Within r2SCAN+rVV10, a surface Ti atom (bonded to 11 Ti, and to Mo and Cl of the adsorbate; 0.3 Å below the adsorbate-free surface's top heavy atom) beside the adsorbed product of the step MoCl5 → MoCl4* + Cl* on clean Ti(0001) (surface coverage 0.84 nm⁻²) (remark: the product may have lower forms) is found to have a shortest Ti–Ti bond of 2.64 Å, a longest Ti–Ti bond length of 3.80 Å, a distance from surface Ti to the bonded Mo atom of the adsorbate of 2.39 Å and a distance from surface Ti to the bonded Cl atom of the adsorbate of 2.63 Å.